Q: What does DFT (r2SCAN) give for B2Co2LaLu2O3 (#139) (at the lattice parameters of LaY2Co2B2O3)?
A: The mean nearest-neighbor separation is 2.064 angstrom and the ⟨d⟩ from the Lu site to its 13 NNs is 2.703 angstrom.

Q: What does DFT (PBEsol) give for Ag4La5Sn (#123) (at the lattice parameters of La5Ag4Al)?
A: The electronic density of states near the Fermi level (within about 0.2 eV) is 1.062 states/eV per atom.

Task: estimate the DFT (r2SCAN) result for Bi2Hf6Sn (#189) (ordered P-62m structure with 50% unlike-atom pairs).
Answer: unit cell dimension a 7.651 angstrom, c lattice constant 4.047 angstrom, density ρ 13.01 g/cm^3 and mean nearest-neighbor separation 2.903 angstrom

Task: estimate the hybrid DFT (HSE06) result for FTeY (#194).
Answer: formation energy -2.78 eV per atom

Q: What does DFT (r2SCAN) give for C2Hf4SeTe (#187)?
A: The formation energy is -1.15 eV per atom.

Task: estimate the DFT (r2SCAN) result for Fe6NiPd5 (#71).
Answer: electronic density of states near the Fermi level (within about 0.4 eV) 0.630 states/eV per atom, near-E_F spin polarization -59.03 % and largest single-site spin moment (m_max) 3.230 μB

Task: estimate the DFT (r2SCAN) result for ordered ScSe0.2Te0.8 (#166).
Answer: electronic density of states near the Fermi level (within about 0.2 eV) 0.724 states/eV per atom, Voigt–Reuss–Hill shear modulus 34.05 GPa, VRH-averaged elastic modulus E 87.84 GPa, second-order elastic constant C11 111.7 GPa, second-order elastic constant C12 40.16 GPa and second-order elastic constant C13 55.96 GPa

Task: estimate the LDA+U result for Lu3O8 (#189).
Answer: frequency of the lowest Γ-point optical mode (negative values denote imaginary frequencies) -380.9 cm⁻¹

Q: What does DFT-LDA give for B2Co3Zr (#191)?
A: The electronic density of states near the Fermi level (within about 0.2 eV) is 0.554 states/eV per atom.

Q: What does hybrid DFT (HSE06) give for CuEu2H6 (#164) (remark: doubtful: it includes the strain energy of another functional's geometry)?
A: The formation energy is -0.31 eV per atom.

Task: estimate the DFT-LDA result for C18H8B2N4O4 (P-1) (at 3 GPa) (remark: doubtful: the gap is so narrow that the bands may be inverted).
Answer: directionally averaged hole effective mass (harmonic mean) 0.855 m_0

Q: What does hybrid DFT (HSE06) give for CdCu2O4Sn (#25) (remark: doubtful: it includes the strain energy of another functional's geometry)?
A: The formation energy is -0.77 eV per atom.